## amorphous In-Ga-O with In:Ga = 1:1, Ga atom (bonded to 4 O at 1.83 to 1.88 Å) (the lower in coupling of 2 such), melt-quench model no. 6, without defects
HSE06 on r2SCAN geometries results
remark: such values missed their lab check; a learned potential made the glass
⁷¹Ga quadrupole coupling C_Q (eQV_zz/h): 22.7 MHz

## amorphous In-Ga-Zn oxide (In:Ga:Zn = 1:4:1), Ga atom (bonded to 4 O at 1.83 to 1.91 Å) (the highest in coupling of 3 such), defect-free, quenched sample 8
HSE06 on r2SCAN geometries results
remark: such values missed their lab check; a learned potential made the glass
⁷¹Ga quadrupole coupling C_Q (eQV_zz/h): 12.3 MHz

## amorphous In-Ga-O with In:Ga = 1:5, Ga atom (bonded to 5 O; to 4 O without the defect; 3.12 Å from the defect) at an O vacancy (charge +2; the missing O was bonded to 3 Ga; nearest metals Ga at 1.6 Å, Ga at 2.4 Å, Ga at 3.1 Å, In at 3.3 Å and Ga at 3.6 Å)
HSE06 on r2SCAN geometries results
remark: such values missed their lab check; a learned potential made the glass; includes a lasting rearrangement of the glass
⁷¹Ga quadrupole coupling C_Q (eQV_zz/h): -26.0 MHz

## amorphous In-Ga oxide (In:Ga = 2:1), Ga atom (bonded to 4 O at 1.80 to 1.89 Å) (the higher in coupling of 2 such), defect-free, quenched sample 6
HSE06 on r2SCAN geometries results
remark: such values missed their lab check; a learned potential made the glass
⁷¹Ga quadrupole coupling C_Q (eQV_zz/h): 22.1 MHz

## amorphous In-Ga-Zn oxide (In:Ga:Zn = 1:2:1), Ga atom (bonded to 4 O at 1.81 to 1.88 Å) (the 3rd highest in coupling of 3 such), defect-free, quenched sample 6
DFT (r2SCAN) results
remark: such values missed their lab check; a learned potential made the glass; the sign means little, as η is near 1
⁷¹Ga quadrupole coupling C_Q (eQV_zz/h): -16.8 MHz
electric field gradient asymmetry parameter: 0.98

## amorphous Ga-Zn-O with Ga:Zn = 5:1, Ga atom (bonded to 4 O; 3.88 Å from the defect) at interstitial H (charge -1; as H on metal; nearest metals Zn at 1.6 Å, Ga at 1.7 Å, Ga at 3.0 Å, Ga at 3.1 Å and Ga at 3.6 Å)
HSE06 on r2SCAN geometries results
remark: such values missed their lab check; a learned potential made the glass; usually not the lowest form at this charge
⁷¹Ga quadrupole coupling C_Q (eQV_zz/h): -18.0 MHz

## amorphous Ga-Zn-O with Ga:Zn = 1:1, Ga atom (bonded to 4 O; 3.28 Å from the defect) at an O vacancy holding two H (charge +2; as one H on metal and a hydroxyl; the missing O was bonded to 2 Ga and 1 Zn; nearest metals Ga at 1.5 Å, Zn at 2.4 Å, Ga at 2.5 Å, Zn at 3.1 Å and Zn at 3.3 Å)
LAK on r2SCAN geometries results
remark: such values missed their lab check; a learned potential made the glass
⁷¹Ga quadrupole coupling C_Q (eQV_zz/h): 18.4 MHz

## amorphous-phase Ga2O3, Ga atom (bonded to 5 O at 1.90 to 2.00 Å), melt-quench model no. 6, without defects
HSE06 on r2SCAN geometries results
remark: such values missed their lab check; a learned potential made the glass
⁷¹Ga quadrupole coupling C_Q (eQV_zz/h): 22.9 MHz